Task: estimate the r2SCAN, intrinsic part, bands filled at 300 K result for TaPtSi (Pnma).
Answer: spin Hall conductivity in r2SCAN with the spin along its own flow 140 ħ/e S/cm and spin Hall conductivity in r2SCAN 121 ħ/e S/cm

Q: What does r2SCAN, intrinsic part, bands filled at 300 K give for Ta4C3 (R3m)?
A: The spin Hall conductivity in r2SCAN with the spin along its own flow is 240 ħ/e S/cm and the spin Hall conductivity in r2SCAN is -329 ħ/e S/cm.

Task: estimate the r2SCAN, intrinsic part, bands filled at 300 K result for MgPb2 (P63/mmc).
Answer: spin Hall conductivity in r2SCAN with the spin along its own flow 3 ħ/e S/cm and spin Hall conductivity in r2SCAN -138 ħ/e S/cm

Q: What does r2SCAN, intrinsic part, bands filled at 300 K give for Re2C (P63/mmc)?
A: The spin Hall conductivity in r2SCAN with the spin along its own flow is 34 ħ/e S/cm and the spin Hall conductivity in r2SCAN is -165 ħ/e S/cm.

Task: estimate the r2SCAN, intrinsic part, bands filled at 300 K result for Ta4BeAl (P4/mcc).
Answer: spin Hall conductivity in r2SCAN with the spin along its own flow 151 ħ/e S/cm and spin Hall conductivity in r2SCAN -386 ħ/e S/cm

Task: estimate the r2SCAN, intrinsic part, bands filled at 300 K result for YRu2Ge2 (I4/mmm).
Answer: spin Hall conductivity in r2SCAN with the spin along its own flow 31 ħ/e S/cm and spin Hall conductivity in r2SCAN 114 ħ/e S/cm

Task: estimate the r2SCAN, intrinsic part, bands filled at 300 K result for delta-MoN (P63mc).
Answer: spin Hall conductivity in r2SCAN with the spin along its own flow 123 ħ/e S/cm and spin Hall conductivity in r2SCAN 62 ħ/e S/cm

Q: What does r2SCAN, intrinsic part, bands filled at 300 K give for mitrofanovite Pt3Te4 (R-3m)?
A: The spin Hall conductivity in r2SCAN with the spin along its own flow is 128 ħ/e S/cm and the spin Hall conductivity in r2SCAN is 106 ħ/e S/cm.

Q: What does r2SCAN, intrinsic part, bands filled at 300 K give for CaPt5Si2 (Immm)?
A: The spin Hall conductivity in r2SCAN with the spin along its own flow is 128 ħ/e S/cm and the spin Hall conductivity in r2SCAN is 302 ħ/e S/cm.

Q: What does r2SCAN, intrinsic part, bands filled at 300 K give for Nb2Si (I4/mcm)?
A: The spin Hall conductivity in r2SCAN with the spin along its own flow is 53 ħ/e S/cm and the spin Hall conductivity in r2SCAN is -801 ħ/e S/cm.

Q: What does r2SCAN, intrinsic part, bands filled at 300 K give for Sc2Mg2Hf (I4/mmm)?
A: The spin Hall conductivity in r2SCAN with the spin along its own flow is 93 ħ/e S/cm and the spin Hall conductivity in r2SCAN is -62 ħ/e S/cm.

Q: What does r2SCAN, intrinsic part, bands filled at 300 K give for Ni2Si (P-62m)?
A: The spin Hall conductivity in r2SCAN with the spin along its own flow is 19 ħ/e S/cm and the spin Hall conductivity in r2SCAN is 118 ħ/e S/cm.

Q: What does r2SCAN, intrinsic part, bands filled at 300 K give for tetragonal Ta5Si3?
A: The spin Hall conductivity in r2SCAN with the spin along its own flow is 248 ħ/e S/cm and the spin Hall conductivity in r2SCAN is -986 ħ/e S/cm.

Q: What does r2SCAN, intrinsic part, bands filled at 300 K give for ullmannite-type PdSbTe?
A: The spin Hall conductivity in r2SCAN with the spin along its own flow is 152 ħ/e S/cm and the spin Hall conductivity in r2SCAN is 465 ħ/e S/cm.

Q: What does r2SCAN, intrinsic part, bands filled at 300 K give for HfMoZn4 (F-43m)?
A: The spin Hall conductivity in r2SCAN with the spin along its own flow is 0 ħ/e S/cm and the spin Hall conductivity in r2SCAN is -83 ħ/e S/cm.

Q: What does r2SCAN, intrinsic part, bands filled at 300 K give for A15 Mo3Ge (Pm-3n)?
A: The spin Hall conductivity in r2SCAN with the spin along its own flow is 0 ħ/e S/cm and the spin Hall conductivity in r2SCAN is -255 ħ/e S/cm.

Task: estimate the r2SCAN, intrinsic part, bands filled at 300 K result for Ba3Nb4O12 (Im-3m).
Answer: spin Hall conductivity in r2SCAN with the spin along its own flow 0 ħ/e S/cm and spin Hall conductivity in r2SCAN -38 ħ/e S/cm

Task: estimate the r2SCAN, intrinsic part, bands filled at 300 K result for Ca3YPd4 (Pm) (remark: two meshes differ by 26).
Answer: spin Hall conductivity in r2SCAN with the spin along its own flow 44 ħ/e S/cm

Task: estimate the r2SCAN, intrinsic part, bands filled at 300 K result for B1 YSb.
Answer: spin Hall conductivity in r2SCAN with the spin along its own flow 0 ħ/e S/cm and spin Hall conductivity in r2SCAN 63 ħ/e S/cm

Task: estimate the r2SCAN, intrinsic part, bands filled at 300 K result for Al2BiAs (I-42d).
Answer: spin Hall conductivity in r2SCAN with the spin along its own flow 2 ħ/e S/cm and spin Hall conductivity in r2SCAN 2 ħ/e S/cm

Q: What does r2SCAN, intrinsic part, bands filled at 300 K give for TaW7 (P4/mmm)?
A: The spin Hall conductivity in r2SCAN with the spin along its own flow is 38 ħ/e S/cm and the spin Hall conductivity in r2SCAN is -849 ħ/e S/cm.

Q: What does r2SCAN, intrinsic part, bands filled at 300 K give for 1T-IrTe2?
A: The spin Hall conductivity in r2SCAN with the spin along its own flow is 71 ħ/e S/cm and the spin Hall conductivity in r2SCAN is -15 ħ/e S/cm.

Task: estimate the r2SCAN, intrinsic part, bands filled at 300 K result for A15 Mo3Sn.
Answer: spin Hall conductivity in r2SCAN with the spin along its own flow 0 ħ/e S/cm and spin Hall conductivity in r2SCAN -218 ħ/e S/cm

Task: estimate the r2SCAN, intrinsic part, bands filled at 300 K result for Bi4As3Se (Pm).
Answer: spin Hall conductivity in r2SCAN with the spin along its own flow 143 ħ/e S/cm and spin Hall conductivity in r2SCAN 286 ħ/e S/cm

Task: estimate the r2SCAN, intrinsic part, bands filled at 300 K result for SrRh2B2 (Fddd).
Answer: spin Hall conductivity in r2SCAN with the spin along its own flow 28 ħ/e S/cm and spin Hall conductivity in r2SCAN 27 ħ/e S/cm

Q: What does r2SCAN, intrinsic part, bands filled at 300 K give for TlRhTe2 (R-3m)?
A: The spin Hall conductivity in r2SCAN with the spin along its own flow is 43 ħ/e S/cm and the spin Hall conductivity in r2SCAN is 134 ħ/e S/cm.

Task: estimate the r2SCAN, intrinsic part, bands filled at 300 K result for Li2Th2Zn15 (R-3m).
Answer: spin Hall conductivity in r2SCAN with the spin along its own flow 137 ħ/e S/cm and spin Hall conductivity in r2SCAN -342 ħ/e S/cm

Q: What does r2SCAN, intrinsic part, bands filled at 300 K give for Hf4Se (P2/c)?
A: The spin Hall conductivity in r2SCAN with the spin along its own flow is 101 ħ/e S/cm and the spin Hall conductivity in r2SCAN is -117 ħ/e S/cm.

Q: What does r2SCAN, intrinsic part, bands filled at 300 K give for Hf3GaN (Cmcm)?
A: The spin Hall conductivity in r2SCAN with the spin along its own flow is 106 ħ/e S/cm and the spin Hall conductivity in r2SCAN is -236 ħ/e S/cm.

Task: estimate the r2SCAN, intrinsic part, bands filled at 300 K result for TiPdGe (P-62m).
Answer: spin Hall conductivity in r2SCAN with the spin along its own flow 71 ħ/e S/cm and spin Hall conductivity in r2SCAN 50 ħ/e S/cm

Q: What does r2SCAN, intrinsic part, bands filled at 300 K give for BaSn3 (P63/mmc)?
A: The spin Hall conductivity in r2SCAN with the spin along its own flow is 200 ħ/e S/cm and the spin Hall conductivity in r2SCAN is 12 ħ/e S/cm.

Q: What does r2SCAN, intrinsic part, bands filled at 300 K give for Ti5N2 (C2/c)?
A: The spin Hall conductivity in r2SCAN with the spin along its own flow is 24 ħ/e S/cm and the spin Hall conductivity in r2SCAN is -43 ħ/e S/cm.